Computed values

Task: estimate the B2GP-PLYP-D3(BJ)//ωB97X-D3(BJ) result for electron attachment to an isolated HfF₃(OH) molecule with dissociation into neutral HfF₃ and the OH⁻ anion (remark: not checked against measurements).
Answer: thermochemical threshold energy at 0 K 4.06 eV